Simulation summary

formula, system, theory, remark, result
CH3CH(CH2)NCHCNC(ads) → CH3C(CH2)NCHCNC(ads) + H(ads) on Ni-terminated δ-Ni2Si(100) (axes b < a < c), -, harmonic transition-state theory on r2SCAN+rVV10//rev-vdW-DF2, the same calculation in rev-vdW-DF2 missed its lab check on barriers, "log₁₀ of the forward rate constant k_f (s⁻¹) at 200 °C 7.7; log₁₀ of the forward rate constant k_f (s⁻¹) at 300 °C 8.6; log₁₀ of the forward rate constant k_f (s⁻¹) at 400 °C 9.2; log10(k_rev/s⁻¹) at 300 °C, per site at unit coverages 4.7"
the reaction CH2OH* → CHOH* + H* on Co(0001), -, harmonic transition-state theory on r2SCAN+rVV10//rev-vdW-DF2, the same calculation in rev-vdW-DF2 missed its lab check on barriers, "log₁₀ of the forward rate constant k_f (s⁻¹) at 200 °C 8.3; log₁₀ of the forward rate constant k_f (s⁻¹) at 300 °C 9.2; log₁₀ of the forward rate constant k_f (s⁻¹) at 400 °C 9.8; log10(k_rev/s⁻¹) at 300 °C, per site at unit coverages 7.6"
process Mo(NH2)Cl4(a) → Mo(HCl)(NH)Cl3(a) on a β-Mo2N(001) slab terminated by Mo/N, -, harmonic transition-state theory on r2SCAN+rVV10//rev-vdW-DF2, the same calculation in rev-vdW-DF2 missed its lab check on barriers; may include the slab's own magnetism, log₁₀ of the forward rate constant k_f (s⁻¹) at 200 °C -5.7; log₁₀ of the forward rate constant k_f (s⁻¹) at 300 °C -2.3; log₁₀ of the forward rate constant k_f (s⁻¹) at 400 °C 0.0
the reaction SiH2I2* → SiH2I* + I* on Ru/Si-terminated CsCl-type RuSi(110), -, harmonic transition-state theory on RPBE//rev-vdW-DF2, "it probably has a faster way to split; only an estimate, as no saddle converged", "log₁₀ of the forward rate constant k_f (s⁻¹) at 200 °C 10.5; log₁₀ of the forward rate constant k_f (s⁻¹) at 300 °C 10.9; log₁₀ of the forward rate constant k_f (s⁻¹) at 400 °C 11.2; log10(k_rev/s⁻¹) at 300 °C, per site at unit coverages 6.9; log₁₀ of the surface reaction probability per collision from the gas phase at 300 °C -0.1"
elementary step CH2NH2* + * → CH2NH* + H* on CoSi2(111) with Si termination, -, harmonic transition-state theory on RPBE//rev-vdW-DF2, -, "log₁₀ of the forward rate constant k_f (s⁻¹) at 200 °C 2.8; log₁₀ of the forward rate constant k_f (s⁻¹) at 300 °C 4.6; log₁₀ of the forward rate constant k_f (s⁻¹) at 400 °C 5.8; log10(k_rev/s⁻¹) at 300 °C, per site at unit coverages 1.1"
reaction Ti(CH3CH(CH3)O)2* + H* → Ti(CH3CH(CH3)O)* + CH3CH(CH3)OH* on Si-terminated C54-TiSi2(111), -, harmonic transition-state theory on r2SCAN+rVV10//rev-vdW-DF2, "the same calculation in rev-vdW-DF2 missed its lab check on barriers; the saddle is only one stage's, and another may be higher; DFT didn't follow the whole path", "200 °C forward rate constant per site at unit coverages, log10(k/s⁻¹) 0.4; 300 °C forward rate constant per site at unit coverages, log10(k/s⁻¹) 2.7; 400 °C forward rate constant per site at unit coverages, log10(k/s⁻¹) 4.3; log10(k_rev/s⁻¹) at 300 °C, per site at unit coverages 11.3"
the reaction SiH3F* → SiH3* + F* on Mo(111), -, harmonic transition-state theory on optB88-vdW//rev-vdW-DF2, the same calculation in rev-vdW-DF2 missed its lab check on barriers; it probably has a faster way to split; DFT didn't follow the whole path, "log₁₀ of the forward rate constant k_f (s⁻¹) at 200 °C 12.2; log₁₀ of the forward rate constant k_f (s⁻¹) at 300 °C 12.4; log₁₀ of the forward rate constant k_f (s⁻¹) at 400 °C 12.6; log10(k_rev/s⁻¹) at 300 °C, per site at unit coverages 0.7; log₁₀ of the surface reaction probability per collision from the gas phase at 300 °C 0.0"
CH2CHC(O)CHCCHC* + O* → CHCHC(O)CHCCHC* + OH* on Ru(0001), -, harmonic transition-state theory on optB88-vdW//rev-vdW-DF2, the same calculation in rev-vdW-DF2 missed its lab check on barriers, "200 °C forward rate constant per site at unit coverages, log10(k/s⁻¹) -3.1; 300 °C forward rate constant per site at unit coverages, log10(k/s⁻¹) -0.3; 400 °C forward rate constant per site at unit coverages, log10(k/s⁻¹) 1.7; log10(k_rev/s⁻¹) at 300 °C, per site at unit coverages 3.7"
dissociation of BH2N(C(CH3)(NCH(CH3)2))(CH(CH3)2)* into BHN(C(CH3)(NCH(CH3)2))(CH(CH3)2)* and H* on the Cu(111) surface, -, harmonic transition-state theory on r2SCAN+rVV10//rev-vdW-DF2, the same calculation in rev-vdW-DF2 missed its lab check on barriers, "log₁₀ of the forward rate constant k_f (s⁻¹) at 200 °C 7.7; log₁₀ of the forward rate constant k_f (s⁻¹) at 300 °C 8.7; log₁₀ of the forward rate constant k_f (s⁻¹) at 400 °C 9.4; log10(k_rev/s⁻¹) at 300 °C, per site at unit coverages 10.4; log₁₀ of the surface reaction probability per collision from the gas phase at 300 °C 0.0"
"cleavage of fluorine from surface-bound CC(O)CC(CF3)O, with CC(O)CC(CF2)O and F both staying adsorbed, on θ-CuAl2(001) terminated by aluminum", -, harmonic transition-state theory on rev-vdW-DF2, this method missed its lab check on barriers; the surface itself rearranges, "log₁₀ of the forward rate constant k_f (s⁻¹) at 200 °C 10.2; log₁₀ of the forward rate constant k_f (s⁻¹) at 300 °C 10.6; log₁₀ of the forward rate constant k_f (s⁻¹) at 400 °C 10.8; log10(k_rev/s⁻¹) at 300 °C, per site at unit coverages -2.7"
the reaction SiBrCH3* → CH3* + SiBr* on Si-terminated hexagonal MoSi2(10-11), -, harmonic transition-state theory on optB88-vdW//rev-vdW-DF2, the same calculation in rev-vdW-DF2 missed its lab check on barriers, "log₁₀ of the forward rate constant k_f (s⁻¹) at 200 °C -0.4; log₁₀ of the forward rate constant k_f (s⁻¹) at 300 °C 1.9; log₁₀ of the forward rate constant k_f (s⁻¹) at 400 °C 3.5; log10(k_rev/s⁻¹) at 300 °C, per site at unit coverages 1.1"
loss of one ligand from Ir(acac)2* to give Ir(acac)* + acac* on Ir(211), acac: acetylacetonate, harmonic transition-state theory on optB88-vdW//rev-vdW-DF2, the same calculation in rev-vdW-DF2 missed its lab check on barriers; the saddle is mainly another motion than the bond's breaking, "log₁₀ of the forward rate constant k_f (s⁻¹) at 200 °C 8.3; log₁₀ of the forward rate constant k_f (s⁻¹) at 300 °C 9.2; log₁₀ of the forward rate constant k_f (s⁻¹) at 400 °C 9.8; log10(k_rev/s⁻¹) at 300 °C, per site at unit coverages 5.4"
the reaction Al(CH3CH(CH2)CH3)3I* → Al(CH3CH(CH2)CH3)2I* + CH3CH(CH2)CH3* on Al-terminated Al3Ta(110), -, harmonic transition-state theory on RPBE//rev-vdW-DF2, "only an estimate, as no saddle converged", "log₁₀ of the forward rate constant k_f (s⁻¹) at 200 °C 4.1; log₁₀ of the forward rate constant k_f (s⁻¹) at 300 °C 5.4; log₁₀ of the forward rate constant k_f (s⁻¹) at 400 °C 6.4; log10(k_rev/s⁻¹) at 300 °C, per site at unit coverages 3.5"
decomposition of surface-bound CCCCC to surface CCCC and a C adatom on Si-terminated tetragonal WSi2(112), -, harmonic transition-state theory on rev-vdW-DF2, this method missed its lab check on barriers; the surface itself rearranges; the saddle has no imaginary mode on a rigid slab, "log₁₀ of the forward rate constant k_f (s⁻¹) at 200 °C -4.8; log₁₀ of the forward rate constant k_f (s⁻¹) at 300 °C -1.6; log₁₀ of the forward rate constant k_f (s⁻¹) at 400 °C 0.7; log10(k_rev/s⁻¹) at 300 °C, per site at unit coverages 5.7"
dissociation of adsorbed CH3N(C)CH2CH(CH3)O into adsorbed CH3N(C)CH2CH(CH2)O and H on Ni(111), -, harmonic transition-state theory on optB88-vdW//rev-vdW-DF2, the same calculation in rev-vdW-DF2 missed its lab check on barriers, "log₁₀ of the forward rate constant k_f (s⁻¹) at 200 °C 0.3; log₁₀ of the forward rate constant k_f (s⁻¹) at 300 °C 2.4; log₁₀ of the forward rate constant k_f (s⁻¹) at 400 °C 4.0; log10(k_rev/s⁻¹) at 300 °C, per site at unit coverages 7.2"
the reaction Al(C2H5)2(acac)* → Al(C2H5)2* + acac* on Al/Sc-terminated Al3Sc(111), acac: acetylacetonate, harmonic transition-state theory on RPBE//rev-vdW-DF2, "DFT didn't follow the whole path; the reactant is unbound in this method, so this means little", log₁₀ of the forward rate constant k_f (s⁻¹) at 200 °C 9.0; log₁₀ of the forward rate constant k_f (s⁻¹) at 300 °C 9.7; log₁₀ of the forward rate constant k_f (s⁻¹) at 400 °C 10.3